1. ScTi3N4 [Cmmm]: DFT-r2SCAN lightness in the CIE L*a*b* color space 72, a* value 21, yellowness (b*) 48, chroma C* 52
2. MgPd6Zn5 [Cmmm]: DFT-r2SCAN average volume per atom 14.2 Å3/atom